Task: estimate the r2SCAN result for Cd2GeSe4 (space group Aem2, no. 39).
Answer: energy relative to the I-42m order 69.61 meV/atom

Task: estimate the r2SCAN result for UCdO4 (space group R-3m, no. 166) (remark: without LO-TO splitting).
Answer: highest zone-center phonon 659 cm-1

Task: estimate the MACE-MPA-0 (machine-learned potential) result for Eu3Sn2Se2Te3 (space group C2/m, no. 12).
Answer: shear modulus (Hill average) 22.17 GPa, Young's modulus (Hill average) 55.76 GPa, Poisson's ratio (Hill average) 0.258, longitudinal speed of sound in a polycrystal 3.266 km/s, transverse speed of sound in a polycrystal 1.867 km/s and elastic Debye temperature 194.1 K

Q: What does MS-PBEl give for FeCo5Ge2 (space group I4/mmm, no. 139)?
A: The magnetic moment is 1.27 μB/atom.

Task: estimate the SevenNet-0 (machine-learned potential) result for Co3Al2 (space group P4/mmm, no. 123) (under biaxial strain of +0.5% in the (001) plane).
Answer: volume 11.6 Å³/atom

Task: estimate the mBEEF result for PbSiAs2 (space group I-42d, no. 122).
Answer: formation energy 0.03 eV/atom

Q: What does r2SCAN give for Ir3Sn4 (space group R-3m, no. 166)?
A: The formation energy is -0.26 eV/atom.

Q: What does r2SCAN give for LaPd2 (space group Fd-3m) (remark: doubtful: two programs disagree under PBEsol)?
A: The volume is 20.0 Å³/atom.

Q: What does vdW-DF2 give for Mo5Ir3Ni2 (space group Cm, no. 8) (pressurized to 10 GPa)?
A: The density of states within about 0.2 eV of the Fermi level is 0.876 states/eV per atom.

Task: estimate the r2SCAN result for CoAu6Al (space group P4/mmm, no. 123) (remark: not the ground state).
Answer: density of states within about 0.4 eV of the Fermi level 0.545 states/eV per atom and largest spin moment on one atom 2.135 μB

Q: What does PET-MAD-S 1.6 (machine-learned potential) give for Ir7Zn (space group Fm-3m, no. 225)?
A: The longitudinal speed of sound in a polycrystal is 4.801 km/s, the transverse speed of sound in a polycrystal is 2.733 km/s and the elastic Debye temperature is 374.1 K.

Q: What does PBEsol give for WRu (space group Pm-3m, no. 221)?
A: The density of states within about 0.2 eV of the Fermi level is 1.768 states/eV per atom, the mean Fermi velocity is 3.639 10⁵ m/s, the spin polarisation near the Fermi level is 13.59 % and the largest spin moment on one atom is 0.377 μB.

Task: estimate the evGW@r2SCAN result for HfAl2F8 (space group C2/m, no. 12) (under biaxial strain of -2% in the (010) plane).
Answer: computed band gap 7.54 eV

Q: What does r2SCAN give for TaPCl (space group Cm) (-1% biaxial strain in the (001) plane)?
A: The density of states within about 0.2 eV of the Fermi level is 0.292 states/eV per atom.

Q: What does HSE06 give for SrCuMnGe2 (space group I-4m2)?
A: The transverse speed of sound in a polycrystal is 2.904 km/s and the elastic Debye temperature is 351.5 K.

Task: estimate the HSE06 result for ordered GeSe0.25Te0.75 (space group Cm, no. 8) (+1.8% shear, axes [010] and [001]).
Answer: mean distance to the nearest neighbour 2.707 Å, shortest distance from Te to its first shell of neighbours 2.778 Å and longest distance from Te to its first shell of neighbours 3.353 Å

Task: estimate the SCAN result for YbH4As2 (space group I41/amd, no. 141) (remark: 4f levels left out).
Answer: computed band gap 2.13 eV

Q: What does HSE06 give for Ba2GeSe4 (space group P21/m, no. 11)?
A: The formation energy is -1.54 eV/atom.

Task: estimate the PET-OMat-S (machine-learned potential) result for Zr2W2N3 (space group C2/m, no. 12) (-1.6% uniaxial deformation along [100]).
Answer: energy relative to the unstrained cell 2.876 meV/atom and uniaxial stress, positive in tension -4.642 GPa

Q: What does LDA give for Ba2IrNiZn6 (space group R-3m, no. 166) (+2% uniaxial deformation along [1-100])?
A: The density of states within about 0.2 eV of the Fermi level is 0.358 states/eV per atom.

Q: What does MACE-MPA-0 (machine-learned potential) give for MnNiSi4 (space group P4/mmm, no. 123)?
A: The elastic constant C44 is 86.55 GPa, the Poisson's ratio (Hill average) is 0.291, the longitudinal speed of sound in a polycrystal is 7.429 km/s, the transverse speed of sound in a polycrystal is 4.033 km/s and the elastic Debye temperature is 569.5 K.

Q: What does revTPSS give for BaPbZr2O6 (space group Amm2, no. 38) (lattice parameters set to BaPbTi2O6 values)?
A: The computed smallest direct gap is 3.224 eV.

Q: What does PBEsol give for LiGeBiSe3 (space group P3m1, no. 156)?
A: The volume is 23.0 Å³/atom.

Q: What does r2SCAN+D3(BJ) give for CuAgN2C2O2 (space group P-1) (P-1 order with 100% unlike pairs)?
A: The electron effective mass is 1.52 m_e.

Task: estimate the HISS result for Na2NiPbO4 (space group P2/m, no. 10) (remark: doubtful).
Answer: hole mass (harmonic mean over directions) 1.583 m_e

Q: What does PBEsol give for LuAl2GaN4 (space group Cmmm, no. 65)?
A: The volume is 10.0 Å³/atom.

Q: What does MEAM (force field) give for MnFe2Ni (space group P4/mmm, no. 123) (under biaxial strain of -1.6% in the (001) plane)?
A: The energy relative to the unstrained cell is 3.028 meV/atom and the mean in-plane stress, positive in tension is -2.640 GPa.

Q: What does SevenNet-l3i5 (machine-learned potential) give for ordered Si1.5Ge0.5C (space group Cm, no. 8)?
A: The volume is 13.6 Å³/atom.

Task: estimate the optB86b-vdW result for SrRh4P3 (space group P4/mmm, no. 123) (remark: doubtful: it includes the strain energy of another functional's geometry).
Answer: formation energy -0.87 eV/atom

Task: estimate the r2SCAN+SOC result for Pd3V2S8 (space group P-3m1).
Answer: hole mass (harmonic mean over directions) 1.151 m_e

Q: What does PET-OMat-S (machine-learned potential) give for CaIrNi (space group Imma) (remark: without LO-TO splitting)?
A: The highest zone-center phonon is 245 cm-1.

Task: estimate the PBEsol result for Sr4HgPb2 (space group R-3m).
Answer: formation energy -0.59 eV/atom